Crystal, Symmetry, Functional, Fraction of hole scattering due to polar phonons in the pure crystal at 900 K [%], "p-type power factor anisotropy at 900 K (AMSET, best-axis peak over worst-axis value at the same doping)", "p-type PF_max (AMSET, best axis, 900 K) [μW/(cm K²)]", AMSET-predicted p-type electrical conductivity at a carrier density of 10¹⁹ cm⁻³ and T = 900 K [S/cm], μ_p from AMSET at 900 K and 10¹⁹ holes/cm³ [cm²/Vs]
Zn4(P2S6)3, #12, "AMSET without the carriers' screening of phonons (r2SCAN's bands fitted to HSE06's, with spin-orbit coupling)", 94, 9.7, 4.1, 2, 1